Calculated properties

DFT-PBEsol run on SnZnO2 (I41/amd) finished: average volume per atom = 13 Å^3/atom
DFT-r2SCAN run on CuNi3In4 (Im-3m) finished: average volume per atom = 15 Å^3/atom